Simulation summary

Pb at the Si position in stannite Cu2HgSiTe4 (1 in 4) was studied in PET-MAD-S 1.6+D3(BJ) (machine-learned potential), where its substitutional energy equals 0.29 eV.